Computed values

Ag<sub>2</sub>CdSiSe<sub>3</sub>Te (#8)
functional: MACE-MPA-0 (machine-learned potential)
volume per atom: 28.1 Å³/atom

Zr3NbTi2Ge4 (Amm2), +0.8% biaxial strain in the (100) plane
functional: DFT (PBEsol)
volume per atom: 17.6 Å³/atom

Y<sub>2</sub>SeO<sub>6</sub> (#121)
functional: DFT (PBEsol)
remark: doubtful: two programs disagree under PBEsol
harmonic average of the effective mass of holes over crystal directions: 2.258 mₑ

Mg4La4Li3CdIn4 (P-43m)
functional: DFT (PBEsol)
D(E) averaged from about 0.4 eV below to about 0.4 eV above E<sub>F</sub>: 0.460 states/eV per atom
arithmetic mean of the Voigt and Reuss shear moduli: 24.70 GPa
Hill Young's modulus E<sub>H</sub>: 62.88 GPa
elastic modulus C<sub>11</sub>: 70.34 GPa
elastic modulus C<sub>12</sub>: 34.12 GPa
elastic modulus C<sub>44</sub>: 30.40 GPa